We ran HSE06 on r²SCAN geometries on an O atom (bonded to 3 In and 1 Zn; 3.69 Å from the defect) at interstitial H (charge +1; as a hydroxyl; nearest metals In at 2.6 Å, In at 2.7 Å, Ga at 2.7 Å, In at 2.8 Å and In at 3.0 Å) in amorphous In-Ga-Zn oxide (In:Ga:Zn = 2:1:2) (remark: such values missed their lab check; a learned potential made the glass) and found that its C_Q(¹⁷O) is -3.64 MHz.
When a single Ir adatom on Ag(111) under 3% of biaxial compression is calculated with transition-state theory on RPBE with r²SCAN+rVV10's prefactor (remark: not checked against measurements; functionals disagree on its spin), the per-path rate constant for hopping in the lowest-barrier direction at 25 °C is 3.6e+10 s⁻¹.
When the ligand transfer F* + HBr → Br* + HF, which hands Br to a top In atom (originally bonded to 3 O and 3 F) on In2O3(111) (bixbyite, Ia-3, fluorinated surface, 3.4 F/nm²) (1.78 nm² cell) is calculated with RPBE//r²SCAN+rVV10 (remark: not checked against measurements; the reagent may bind far more strongly at the surface's O), the adsorption energy E_ads prior to reaction, with negative values for exothermic adsorption is 0.15 eV.
We ran rev-vdW-DF2//r²SCAN+rVV10 on the reaction Si2H5* → SiH(SiH3)* + H* (decomposition of an adsorbed fragment; the group's H moves to a surface Si atom that is three or more bonds from its site, and its Si atom bonds to a surface Si atom that is bonded to its site) at the two atoms of one dimer (Si-Si2H5 and Si-H) on otherwise bare Si0.5Ge0.5(001)-2×1 surface, biaxially strained by −2.0% to match the in-plane lattice of Si (2.36 nm² cell) (remark: r2SCAN+rVV10 missed its lab check on barriers; a lower path may exist; a spin crossing wasn't calculated; a state with two lone dangling bonds may have a lower, spin-polarized form; a structure isn't fully relaxed; one random arrangement of the alloy) and found that its activation energy of the reverse reaction is 0.53 eV.
We ran PBEsol on HSE06 geometries on the Cu–Na complex (Cu_Zn–Na_Zn) in wurtzite ZnO (charge -1, spin 1/2, about Cs symmetry, nucleus: Cu with 4 O at 1.86 to 2.00 Å, part of the defect and with the most spin) (remark: not checked against measurements) and found that its copper-63 quadrupolar coupling constant is 82.9 MHz.
We ran r²SCAN-D4/SMD//B3LYP-D4 with no outer waters on the displacement of 4 H2O from [Co(H2O)6]²⁺(aq) by C6H12NO4⁻(aq) to form [Co(C6H12NO4)(H2O)2]⁺(aq) (ligand, in any protonation state: bicinate) (remark: the same calculation in ωB97M-V/SMD missed its lab check; the method's mean absolute error on like measurements is 10.1 log units) and found that its log stability constant (log₁₀ K) at 25 °C is 16.7.
We ran r²SCAN+rVV10//rev-vdW-DF2 on the reaction Rh(CH2CHCHCH2)(Cp)* → Rh(CH2CHCCH2)(Cp)* + H* on Rh(211) precovered with 1.7 (Cp) per nm² (1.78 nm² cell) (remark: the same calculation in rev-vdW-DF2 missed its lab check on clean surfaces' barriers; the layer rearranges into a higher form than its reference, and a lower one may exist; the search may have missed a lower arrangement of the layer; the slab's lower magnetic state isn't used; it binds differently on the clean surface) and found that its ΔΔE_TS (covered − clean, each vs. gas phase) is 0.66 eV.
When one Ne atom in amorphous Y2Si2O7 (at one cell's lowest site, centred 2.56 Å from the nearest atom of the undisturbed glass, closest contact Ne to O 2.60 Å) is calculated with r²SCAN+rVV10 (remark: not checked against measurements; a learned potential made the glass), the ΔE_sol (free gas → dissolved state, negative if exothermic) is -0.01 eV and the change in zero-point energy on dissolution is 0.02 eV.
We ran HSE06 on diffusion of interstitial Pt in cubic Y2O3 (path: the lowest for long-range travel, charge 0) (remark: not checked against measurements) and found that its activation barrier for hopping is 1.57 eV, its migration volume (positive if pressure raises the barrier) is -8.1 Å³, its strain derivative of the migration barrier for biaxial strain in the (001) plane (tensile positive), minimum over orientations is 11 meV/%, its rate of change of the diffusion barrier with equibiaxial tensile strain in the (001) plane, highest value over orientations is 139 meV/%, its lower limit over orientations of the slope of hopping barrier versus tensile strain, uniaxial loading along [110] is -76 meV/% and its upper limit over orientations of the slope of hopping barrier versus tensile strain, uniaxial loading along [110] is 140 meV/%.
We ran RPBE on r²SCAN geometries on one impact of a neutral 25 eV Cl atom on bare (100)-oriented TiN surface (incident along the normal, on a line that passes 1.08 Å from N at the top and 1.12 Å from Ti 0.2 Å below the top, slab at 0 K, at the moment of the greatest force on the projectile) (remark: not checked against measurements; one trajectory, not a mean) and found that its potential energy with respect to the substrate at rest and the projectile at infinite separation is 11.87 eV.
We ran r²SCAN on HSE06 geometries on the Ca–Li complex (Ca_Ga–Li_Ga) in β-Ga2O3 (charge -2, spin 1/2, on the Ga site with 4 O at a mean 1.84 Å and the Ga site with 6 O at a mean 2.00 Å, about C1 symmetry, nucleus: Ga with 6 O at 1.84 to 2.12 Å, 4.14 Å from the atom with the most spin) (remark: the isotropic part lacks core polarization; in a test radical the isotropic part was over 25% off the all-electron value) and found that its gallium-69 contact hyperfine constant is -12.3 MHz and its axial hyperfine coupling constant b of ⁶⁹Ga (with A∥ = a + 2b) is 0.85 MHz.
We ran RPBE//rev-vdW-DF2 on the reaction Ta((CH3)3CN)(HN(CH3)2)(N(CH3)2)(NH)* → Ta((CH3)3CN)(N(CH3)2)(NH)* + HN(CH3)2* on N-terminated ε-TaN(10-11) (remark: only an estimate, as no saddle converged) and found that its forward activation barrier from the adsorbed reactant is 0.52 eV.